Q: What does ωB97M-V/C-PCM//B3LYP-D4 give for the NH3-aided breaking of the Si-Si bond by H2O under aqueous conditions in silicon modeled as the cluster SiH2(SiH3)-SiH3 (1 M etchant, 3 more waters treated explicitly, associative channel) (remark: this method missed its lab check)?
A: The G(reactant complex) − G(separated reactants) at 25 °C is 35.7 kJ/mol, the ΔG‡(TS1) vs. separated reactants (Si–O formation, 25 °C) is 81.1 kJ/mol, the Gibbs energy change from the separated reactants to the first intermediate (adduct) at 25 °C is 75.1 kJ/mol, the relative Gibbs energy of TS2 (Si-Si cleavage, 25 °C, separated reactants = 0) is 90.6 kJ/mol, the ΔG(separated reactants → Int2) at 25 °C, with the bond cleaved and a new substituent on the central atom is 76.7 kJ/mol and the ΔG‡ for H transfer via TS3 measured from the separated reactants at 25 °C is 78.5 kJ/mol.

Task: estimate the DLPNO-CCSD(T)/CBS//B3LYP-D4 plus ωB97M-V/SMD solvation result for the aqueous cleavage of the Si-Sb bond of SiH2(OH)-SbH2 (a cluster model of antimony-doped silicon) by HF2⁻ (1 M etchant, 3 more waters treated explicitly, associative channel) (remark: this method missed its lab check).
Answer: G(reactant complex) − G(separated reactants) at 25 °C 16.6 kJ/mol, Gibbs energy change from the separated reactants to the first intermediate (adduct) at 25 °C 36.4 kJ/mol, ΔG(separated reactants → Int2) at 25 °C, with the bond cleaved and a new substituent on the central atom 17.0 kJ/mol, ΔG‡ for H transfer via TS3 measured from the separated reactants at 25 °C 35.1 kJ/mol and relative Gibbs energy of the post-reaction complex (25 °C, separated reactants as zero) -77.4 kJ/mol

Task: estimate the r²SCAN+rVV10 result for the parallel ZrSe2 (top)/GaSe (bottom) heterobilayer switched from AbbA BcA to AbbA CaB stacking by interlayer sliding (stacking sequence read from the bottom up, capital letters denote anions, lattice-matched by strain) (remark: not checked against measurements).
Answer: unit cell length a 3.769 Å, GaSe layer strain (biaxial) 0.49 %, ZrSe2 layer strain (biaxial) -0.59 %, change in the electrostatic potential step (top vacuum minus bottom vacuum) 92.3 mV, switchable out-of-plane polarization P_2D (half the absolute change in dipole per area) 0.409 pC/m and interlayer binding energy (in AbbA BcA stacking) 16.38 meV/Å²

Task: estimate the CCSD(T)//PBE0-D3(BJ) result for the gas-phase reaction Si(NMe2)3(NC4H8) → Si(NMe2)3 + NC4H8 (NC4H8: pyrrolidino) (remark: not checked against measurements).
Answer: bond-breaking enthalpy at 298 K 412.7 kJ/mol

Q: What does LDA + Landauer transport give for the Mn-decorated Σ3(111)/[1-10] coherent twin GB in fcc-Cu (substitutional solute on the Cu site, 3.01 atoms nm⁻²) (remark: the same calculation in r2SCAN missed its lab check on pure metals' clean boundaries; the solute hardly binds there; the solute's site lies off the boundary plane; what a magnetic solute adds depends strongly on the functional; may not be converged)?
A: The additional specific resistance due to the solute is 0.174 fΩ m², the specific resistance is 0.199 fΩ m², the average reflection probability R is 18.2 % and the Landauer conductance per unit area is 0.9131 ×10¹⁵ S/m².

Q: What does HSE06 give for Co2HfSi2 (space group I4/mmm, no. 139) (remark: not checked against measurements; this method has a lower state, which isn't used)?
A: The ballistic conductance per unit area across the (001) plane is 0.710 ×10¹⁵ S/m², the ballistic conductance per unit area across the (100) plane is 0.466 ×10¹⁵ S/m², the ballistic conductance per unit area across the (110) plane is 0.439 ×10¹⁵ S/m², the ballistic conductance per unit area across the (101) plane is 0.498 ×10¹⁵ S/m², the ballistic conductance per unit area across the (111) plane is 0.473 ×10¹⁵ S/m² and the ⟨G/A⟩ in the ballistic limit, averaged over all plane normals is 0.549 ×10¹⁵ S/m².

Q: What does transition-state theory on rev-vdW-DF2//r²SCAN+rVV10 give for the reaction HfCp(NMe2)3 → Hf(C5H5)(NMe2)2* + NMe2* (HfCp(NMe2)3 = (cyclopentadienyl)tris(dimethylamido)hafnium) at a full inhibitor layer of methanesulfonic acid (bound by MeSO3H → CH3SO3* + ½ H2; 6.1 per nm²), less one molecule per cell, on clean tungsten (110) surface (in-plane cell area 1.48 nm², pressure of the gas 10 Pa) (remark: not checked against measurements; a lower path may exist; from a constrained structure, not a true saddle; the inhibitors move aside, over an unknown barrier; with estimated vibrations)?
A: The log10 of the rate constant from the adsorbed state in s⁻¹ at 250 °C is -51.3.

Q: What does HSE06 + Boltzmann transport with a constant relaxation time give for Au2Lu5Te2 (space group Cmce, no. 64) (r2SCAN-optimized geometry with lattice parameters b < c < a) (remark: the same calculation in r2SCAN missed its lab check on Hall coefficients for a constant mean free path; without dispersion, so weakly bound layers or chains may lie too far apart; so anisotropic that a polycrystal's value can lie far from the mean)?
A: The ordinary R_H at 295 K (H ∥ a, low-field limit, negative if electron-like) is -0.767 ×10⁻¹⁰ m³/C, the ordinary Hall coefficient for B ∥ b and ω_cτ ≪ 1 at 295 K (R_H < 0 for electrons) is -10.8 ×10⁻¹⁰ m³/C, the low-field ordinary Hall coefficient R_H at 295 K for B ∥ c is 20.0 ×10⁻¹⁰ m³/C and the direction-averaged initial slope dρ_H/dB of the ordinary Hall resistivity at 295 K (negative if electron-like) is 2.82 ×10⁻¹⁰ m³/C.

Q: What does B2GP-PLYP-D3(BJ)//ωB97X-D3(BJ) give for the gas-phase dissociation BCl2(NEt2) → BCl(NEt2) + Cl (remark: not checked against measurements)?
A: The bond dissociation energy at 0 K is 5.11 eV.

Q: What does a mean-field microkinetic model on optB88-vdW//rev-vdW-DF2 (worse than guessing on published processes) give for thermally driven atomic layer deposition of TiSi2 on TiSi2(111) (C54 phase, Si termination) with the Ti(CH3)Cl3 half-cycle followed by the SiH2Cl2 half-cycle (doses: 10 Pa for 2 s then 100 Pa for 10 s, with 5 s purges) (remark: this model missed its lab check; the model has no sink for the precursor's carbon, so any that stays limits growth; saturation is unsure, as dense layers rebuild the surface; no growth of TiSi2, with solid C favoured; that may be false, as this functional puts deposition too far uphill)?
A: The net areal density of Si atoms added per cycle at 300 °C is 0.00 atoms/nm² and the net areal density of Ti atoms added per cycle at 300 °C is 0.00 atoms/nm².

Task: estimate the HSE06 on r²SCAN geometries result for an O atom (bonded to 1 In, 1 Ga and 1 Zn; 3.32 Å from the defect) at interstitial H (charge -1; as H on metal; nearest metals Zn at 1.7 Å, In at 2.0 Å, Ga at 2.7 Å, In at 3.2 Å and In at 3.3 Å) in amorphous In-Ga-Zn-O (In:Ga:Zn = 2:1:1) (remark: such values missed their lab check; a learned potential made the glass; usually not the lowest form at this charge).
Answer: C_Q (e²qQ/h) of ¹⁷O 4.96 MHz

Task: estimate the transition-state theory on rev-vdW-DF2//r²SCAN+rVV10 result for the reaction [C3H8N]* + Hf(NMe2)4 → NMe2* + [C3H8N]Hf(NMe2)3* (Hf(NMe2)4 = tetrakis(dimethylamido)hafnium) at a full inhibitor layer of trimethylamine (bound by NMe3 → C3H8N* + ½ H2; 3.2 per nm²) on clean ruthenium (0001) surface (in-plane cell area 1.57 nm², pressure of the gas 10 Pa) (remark: not checked against measurements; from a constrained structure, not a true saddle; the product can fall back, so it assumes a further step that takes 1 s; the true top may be higher; with estimated vibrations).
Answer: log10(r_net / s⁻¹) per site at 150 °C, competing reactions neglected -29.0, log10(r_net / s⁻¹) per site at 250 °C, competing reactions neglected -27.3 and log10(r_net / s⁻¹) per site at 350 °C, competing reactions neglected -26.1

Task: estimate the RPBE on r²SCAN+rVV10 geometries result for one Cr atom on free-standing monolayer 1H-MoS2 with a vacancy of one Mo and all its six S neighbours (remark: the same calculation in r2SCAN+rVV10 missed its lab check; the empty opening is metastable).
Answer: depth of the deepest binding site below the free-atom energy (positive if bound) 4.69 eV and most favourable site energy, adatom on the perfect sheet taken as zero -3.85 eV

Task: estimate the LDA result for polar orthorhombic (Pca21) ZrO2 (film orientation (111), biaxial strain ε = -1%) (remark: not checked against measurements).
Answer: ⟨ε^S⟩, static relative permittivity 23.9, static dielectric constant perpendicular to the film plane at constant strain 24.5, orientationally averaged ε_∞ 5.51, static relative permittivity ε_r along the long axis a at constant strain 20.7, ε_22(0), electronic plus ionic, at fixed strain 25.8 and ε_33^S (static, polar axis c) 25.0

Task: estimate the ωB97M-V/SMD//B3LYP-D4 result for the aqueous cleavage of the Si-O bond of Si(OH)2F-OSiH3 (a cluster model of SiO2) by HF (3 further explicit waters, etchant at 1 mol/L, associative path) (remark: this method missed its lab check).
Answer: contribution of the gas-phase electronic energy to Δ‡G at T = 25 °C 16.9 kJ/mol, continuum solvation contribution to the Gibbs energy of activation at 25 °C -38.3 kJ/mol, vibrational zero-point term in the activation Gibbs energy at T = 25 °C 8.4 kJ/mol, thermal enthalpy contribution to the Gibbs free energy of activation at 25 °C -2.6 kJ/mol and entropy correction (-TΔS) to the Gibbs activation energy at 25 °C 56.6 kJ/mol

Task: estimate the transition-state theory on r²SCAN+rVV10 result for the reaction Ru(EtCp)2 → Ru(EtCp)* + EtCp* (Ru(EtCp)2 = bis(ethylcyclopentadienyl)ruthenium) on bare amorphous Al2O3 surface (in-plane cell area 1.11 nm², pressure of the gas 10 Pa) (remark: this method missed its lab check on sticking probabilities; includes a rearrangement of the surface; one patch of a glass that a learned potential made; the saddle covers only part of the step).
Answer: Arrhenius activation energy of the reaction from the adsorbed state at 250 °C 2.21 eV, log10 of the prefactor of the reaction from the adsorbed state in s⁻¹ at 250 °C 13.8, log10 of the rate constant from the adsorbed state in s⁻¹ at 250 °C -7.4 and lg(r_f / s⁻¹) per site, reverse reaction excluded, T = 250 °C -7.6

Task: estimate the HSE06 result for Cu on Ge's site in zinc-blende GeSi (space group F-43m) (remark: less sure for a partly filled d or f shell; this method missed its lab check).
Answer: (2−/−) thermodynamic transition level above the valence band edge 0.66 eV and (2−/−) thermodynamic transition level below the conduction band edge 0.43 eV

Q: What does r²SCAN+rVV10 give for Ge in place of Al at the 180° domain wall on (21-30) in wurtzite AlN (an IDB* with a kink every 2½ cells, whose step moves those kinks, charge +1, one defect per 82 Å² of wall) (remark: not checked against measurements; uncorrected for its images' field, which can attract the wall)?
A: The energy barrier for the domain wall to step through the defect in the easier direction is 1.240 eV, the activation energy of the single wall step that crosses the defect, taken in the harder direction is 1.242 eV, the largest overall uphill energy for the domain wall to get past the defect, easier of the two directions is 1.326 eV and the overall energy barrier for the domain wall to pass the defect, harder direction is 1.331 eV.

Task: estimate the HSE06-D3(BJ)//r²SCAN+rVV10 result for the reaction N-H* + Hf(NMe2)4 → N-Hf(NMe2)3* + HNMe2 (Hf(NMe2)4 = tetrakis(dimethylamido)hafnium) at a full inhibitor layer of HCOOH (bound by HCOOH + NH2* → CHO2* + NH3; 4.3 per nm²), less one molecule per cell, on NH2/NH-terminated amorphous Si3N4 (4.3 NH2/nm², 4.3 NH/nm²) (1.16 nm² of surface per supercell) (remark: not checked against measurements; its edge-sharing tetrahedra may be unusually reactive; one patch of a glass that a learned potential made; the slab has a lower form).
Answer: energy of the adsorbed products relative to the separated reactants -1.08 eV

Q: What does PBEsol on r²SCAN geometries give for an extra Rh atom in amorphous TiSi (relaxed from the largest voids, mean over sites) (remark: not checked against measurements; a learned potential made the glass)?
A: The solution energy referenced to bulk Rh is -1.34 eV.

Task: estimate the optB86b-vdW result for a bilayer of WSSe (Se-W-S from the bottom) on MoSSe (S-Mo-Se from the bottom) in AbA BaB stacking (stacking sequence read from the bottom up, capital letters denote anions, lattice-matched by strain) (remark: not checked against measurements; sensitive to the choice of valence shells).
Answer: spacing of the atomic planes bounding the van der Waals gap 3.207 Å

Q: What does LAK on r²SCAN geometries give for SiGe (F-43m) with a substitutional bismuth concentration of 1.5×10²¹ cm⁻³ (6.25% of the germanium sublattice) (ordered alloy supercell, periodic charge-neutral doping, pristine r2SCAN lattice constants, SOC not included) (remark: not checked against measurements; the sampled k-points may miss some valleys)?
A: The E_F − E_C (undoped host with the same number of electrons in jellium) is 0.348 eV.

Q: What does RPBE//rev-vdW-DF2 give for the reaction cyclo[CH2CH2CH2CH2CH2CH2]* → cyclo[CH2CH2CH2CH2CH2CH]* + H* on Si-terminated Mo3Si(110) (remark: not checked against measurements)?
A: The reaction energy with each species adsorbed separately is 0.62 eV.

Q: What does RPBE on r²SCAN+rVV10 geometries give for the short-circuited Mo(110)/Pca2_1-Hf0.5Zr0.5O2(001)/Mo(110) heterostructure (film: ordered alloy of 8 cation planes, biaxial strain: +2%, electrodes: bcc Mo strained to the film, interfaces: abrupt, single domain, P reference: cubic fluorite) (remark: the same calculation in HSE06 missed its lab check)?
A: The electron barrier Φ_e at the interface with negative bound polarization charge is 1.37 eV, the electron injection barrier at the electrode to which the polarization points is 1.28 eV, the hole barrier height for polarization directed away from the interface is 2.76 eV and the φ_Bp at the interface where P points from the film into the electrode is 2.85 eV.

Q: What does LDA give for wurtzite AlN with Ca on 8.33% of the cation sites and Hf on 8.33% of the cation sites ((0001) film at +3% biaxial strain, one quasi-random Al40Ca4Hf4N48 cell, single domain) (remark: the same calculation in r2SCAN+rVV10 missed its lab check)?
A: The piezoelectric charge constant d33,f of a clamped film, perpendicular to the film plane is 14.33 pm/V.

Q: What does r²SCAN+rVV10 give for wurtzite ZnO doped with 33.3% Be on the cation sites (fully relaxed, single Zn32Be16O48 SQS) (remark: not checked against measurements)?
A: The stiffened longitudinal acoustic velocity along c is 7.20 km/s.

Task: estimate the RPBE on r²SCAN geometries result for V on Ta's site in amorphous Ta36Si14N50 (mean over sites) (remark: not checked against measurements; a learned potential made the glass; only 1 site gave a value).
Answer: substitutional formation energy referenced to bulk V and bulk Ta -0.31 eV

Q: What does a collision-limit estimate on ωB97M-V//PBE0-D3(BJ) give for the gas-phase reaction AlMe(OH)2 → AlMe(OH) + OH (remark: not checked against measurements)?
A: The upper limit of log10 k∞ (k∞ in s⁻¹) at 200 °C is -42.1, the upper limit of log10 k∞ (k∞ in s⁻¹) at 300 °C is -31.6 and the upper limit of log10 k∞ (k∞ in s⁻¹) at 400 °C is -24.3.

Q: What does r²SCAN+rVV10 give for the band of the O-H stretch of hydrogen-bonded OH bonded to Si (the lower in wavenumber of 2 such; one mode per cell) at the reacting site after the step O-H* + SiPh(OMe)3 → O-SiPh(OMe)2* + MeOH on α-cristobalite SiO2(101) surface with 4.9 single silanol groups per nm² (computational cell 1.6 nm² in area) (remark: not checked against measurements; the product may have lower forms)?
A: The surface-normal component of the infrared intensity per cell is 250 km/mol.

Q: What does r²SCAN with semicore states give for an O atom (bonded to 2 In, 1 Ga and 1 Zn at 1.88 to 2.33 Å) in amorphous In-Ga-Zn-O (In:Ga:Zn = 5:1:6) (quenched, defect-free, sample ID 3) (remark: such values missed their lab check; a learned potential made the glass)?
A: The C_Q (e²qQ/h) of ¹⁷O is -3.12 MHz.

Q: What does r²SCAN+rVV10 give for pseudomorphic Cu on bare ZrN(100)?
A: The biaxial coherency strain relative to the film's own unstrained face-centered cubic (100) plane (positive in tension) is 28.5 % and the epitaxial strain relative to bcc (100) at the same volume per atom (positive = tensile) is 14.5 %.

Task: estimate the PBE0-D3(BJ) on r²SCAN+rVV10 geometries result for one N2 molecule in methyl-terminated OSG (SiCOH) with Me/Si ≈ 0.67 (Si27C18O45H54 cell) (remark: not checked against measurements; the glass is a bond-switching model).
Answer: solution energy E_sol at the lowest-energy site (gas-phase reference, negative = bound, median over 5 simulation cells) -0.22 eV